Computed values

compound	space group	system	method	remark	result
AuAgK2Rb2P2	Pm, monoclinic	SL with (m, n) = (2, 2)	DFT (PBEsol)	-	formation energy -0.39 eV/atom
Sc2AsSb	R-3m	-	PET-OMat-S (machine-learned potential)	-	cell volume per atom 23.0 Å³/atom
GaTaNb	P63/mmc, hexagonal	-	hybrid DFT (HSE06)	-	N(E) within ~0.4 eV of EF 0.528 states/eV per atom
Cs4Cd4P2BiSb	P4mm	2 + 2 superlattice	revTPSS	doubtful: it includes the strain energy of another functional's geometry	formation energy -0.31 eV/atom